{"compound": "Ti₃AlC₂ MAX phase", "system": "isolated Te impurity", "method": "DFT-r2SCAN", "remark": "it replaces Al; with a chemical potential of -0.78 eV for the replaced atom", "solution energy relative to the elemental solute [eV]": -1.42}
{"compound": "cubic europium indium oxide Eu₃InO", "space_group": "Pm3̄m, no. 221", "system": "isolated Al impurity", "method": "r2SCAN+rVV10", "remark": "it replaces In; with a chemical potential of -1.59 eV for the replaced atom", "solution energy relative to the elemental solute [eV]": -0.78}
{"compound": "hexagonal titanium aluminum nitride Ti₂AlN", "space_group": "P6₃/mmc, no. 194", "system": "dilute fluorine replacing nitrogen (F_{N})", "method": "DFT-r2SCAN", "remark": "with a chemical potential of -3.98 eV for the replaced atom", "solution energy relative to the elemental solute [eV]": -2.76}
{"compound": "hexagonal close-packed Ru", "system": "isolated Ti impurity", "method": "DFT-r2SCAN", "remark": "it replaces Ru", "solution energy relative to the elemental solute [eV]": -1.04, "dissolution enthalpy under solute-saturated conditions [eV]": 0.63, "volume change ΔV [Å³ per solute atom]": 1.8, "vacancy–solute binding energy at the most strongly binding neighbor site [eV]": 0.14}
{"compound": "L10 MnIr", "space_group": "P4/mmm", "system": "dilute Bi solute", "method": "DFT-r2SCAN", "remark": "it replaces Ir; with a chemical potential of -0.66 eV for the replaced atom", "solution energy relative to the elemental solute [eV]": 1.55}
{"compound": "Heusler Co₂MnSi", "system": "isolated Sn impurity", "method": "DFT-r2SCAN", "remark": "it replaces Si; with a chemical potential of -1.51 eV for the replaced atom", "solution energy relative to the elemental solute [eV]": 0.50}
{"compound": "Pt5Se4", "space_group": "P21/c", "system": "dilute P solute", "method": "DFT-r2SCAN", "remark": "it replaces Se; with a chemical potential of -0.84 eV for the replaced atom", "solution energy relative to the elemental solute [eV]": -1.06}
{"compound": "Pd3Te2", "space_group": "Cmcm", "system": "dilute Si solute", "method": "DFT-r2SCAN", "remark": "it replaces Te; with a chemical potential of -0.46 eV for the replaced atom", "solution energy relative to the elemental solute [eV]": -1.14}